Calculated properties

At the DFT-HSE06 level, the V(O)-W(Hf) complex in baddeleyite-type hafnium(IV) oxide (3-coordinate O site, mean O–Hf bond length 2.08 Å, spin-only moments 3 μB (charge -1) and 2 μB (charge -2)) (remark: the spin is unsure; such values missed their lab check) shows a Franck–Condon shift dFC in charge state -1, from the geometry of charge state -2 of 0.98 eV, a Huang–Rhys factor S for relaxation in charge state -1 from the geometry of charge state -2 of 31, an effective phonon frequency ħΩ for charge state -1 in the -1/-2 configuration coordinate diagram of 25 meV, a Franck–Condon shift dFC in charge state -2, from the geometry of charge state -1 of 1.01 eV, a Huang–Rhys factor S for relaxation in charge state -2 from the geometry of charge state -1 of 29 and an effective phonon frequency ħΩ for charge state -2 in the -1/-2 configuration coordinate diagram of 29 meV.

At the rev-vdW-DF2//r2SCAN+rVV10 level, the reaction Zn(C2H5)2(g) + NH2* → NH(ZnC2H5)* + C2H6(g) (exchange with a surface group; the two bonds swap partners) at a surface Al atom on otherwise clean AlN(10-10) (H on an adjacent N atom, 1.23 nm² surface cell) (remark: not checked against measurements; a barrierless path may exist; a higher saddle may lie on the way; a lower path may exist; the saddle covers only a later part of the step) shows a forward energy barrier from the beginning of the minimum-energy path of 0.96 eV, a transition-state energy relative to the separated reactants of -1.64 eV and an effective barrier with desorption included (largest climb from any state to a later one along the reaction path) of 1.01 eV.

At the DFT-r2SCAN level, the F(N)-Ca(Ga) complex in gallium mononitride (charge +1, Cs symmetry, local vibrational mode: the only one, mainly a stretch of Ca-F, in a phonon gap) shows a fraction of the mode's kinetic energy localized on the defect's F atom of 0.63, a kinetic energy fraction of the mode localized on a Ca neighbor at 2.21 Å from the defect F of 0.30 and an inclination to the c axis of the motion of the fluorine atom in the defect of 74 degrees.

According to DFT-r2SCAN, a Ga atom (bonded to 4 O; 3.24 Å from the defect) at an O vacancy with one H 2.2 Å away (charge -1; as H on metal; the missing O was bonded to 2 Ga and 1 Zn; the metals nearest to the vacant site are Ga at 1.2 Å, Zn at 1.9 Å, Ga at 2.4 Å, Ga at 2.7 Å and Zn at 3.1 Å) in amorphous Ga-Zn oxide (Ga:Zn = 2:1) (remark: not checked against measurements; a learned potential made the glass; metals trap two of the electrons; without the cell's charged background, about 0.2 eV higher per unit of positive charge; with the core hole its sign may differ) has an initial-state contribution to the Ga 1s binding energy shift from the average over Ga atoms in the defect-free film of 0.17 eV and an initial-state Ga 1s core-level binding energy shift relative to the same atom in the defect-free structure of -0.41 eV.

According to optB88-vdW on rev-vdW-DF2 geometries, an ordered monolayer of the alcohol C12H26O (R-OH → RO* + ½ H2, R = dodecyl) on pristine (0001) facet of Co (areal density 4.76 nm⁻², 1-molecule supercell) (remark: not checked against measurements; uncertain by about 0.2 μB) has a spin moment change Δms of the FM slab on coating of 0.1 μB per molecule.

According to RPBE on r2SCAN geometries, the recoil ejection of W from the surface of pristine tungsten (211) surface (W at the very top of the surface launched straight out along the normal, 8×W-W bonds, A = 0.98 nm², T = 0 K) (remark: the same calculation in r2SCAN missed its lab check on differences between elements' cohesive energies; the free atom's calculated spin isn't the real one's) has a rigid dissociation energy for loss of neutral W (no atoms relaxed) of 9.02 eV.

According to transition-state theory on r2SCAN+rVV10, a single Ru adatom on Ru(0001) with a quarter monolayer of S (remark: not checked against measurements; functionals disagree on its spin; the added element's arrangement is assumed; the prefactor is assumed, and may be tenfold off) has a rate constant k_hop(25 °C) per path, easiest direction of 130 s⁻¹, a rate constant k_hop(100 °C) per path, easiest direction of 23000 s⁻¹, a rate constant k_hop(250 °C) per path, easiest direction of 8.9e+06 s⁻¹ and a rate constant k_hop(400 °C) per path, easiest direction of 2.6e+08 s⁻¹.

At the DD-PBE0 on HSE06 geometries level, the C(O)-C(Al) complex in α-aluminum(III) oxide in No. 167 (charge 0, spin 1/2, about C1 symmetry, nucleus: Al with 5 O at 1.84 to 2.00 Å and 1 C at 2.06 Å, 2.06 Å from the atom with the most spin) (remark: the isotropic part lacks core polarization) shows an isotropic component of the aluminum-27 hyperfine interaction of 59.7 MHz and a ²⁷Al dipolar hyperfine coupling b (A∥ = a_iso + 2b) of 8.93 MHz.